Computed values

bare (101̄0) facet of hexagonal wurtzite ZnO, adsorbed product of the step WF6 → WF5* + F*, adsorbed at an areal density of 0.75/nm²
functional: r2SCAN on r2SCAN+rVV10 geometries
remark: the product may have lower forms
adsorbate-induced vacuum level shift relative to the adsorbate-free surface: 0.61 eV

hydroxylated α-Al2O3(0001), with 5.1 terminal OH and 5.1 bridging OH per nm², reacted BCl3 (split into BCl2 (on O) and Cl (on Al)), coverage 0.73 per nm²
functional: r2SCAN on r2SCAN+rVV10 geometries
remark: other products may be lower
adsorbate-induced vacuum level shift relative to the adsorbate-free surface: 0.45 eV

bare monoclinic HfO2(001), intact adsorbed XeF2, coverage 0.95 per nm²
functional: r2SCAN on r2SCAN+rVV10 geometries
remark: the surface is metastable, as it has a lower form; at best metastable, as a reacted form is lower
adsorbate-induced vacuum level shift relative to the adsorbate-free surface: -0.45 eV

(OH + H)/Si(100)-(2×1) (one pair per dimer, all OH on one side of the row), intact adsorbed 1,2,4-triazole, adsorbed at an areal density of 0.85/nm²
functional: r2SCAN on r2SCAN+rVV10 geometries
remark: the surface is metastable, as it has a lower form
adsorbate-induced vacuum level shift relative to the adsorbate-free surface: 0.24 eV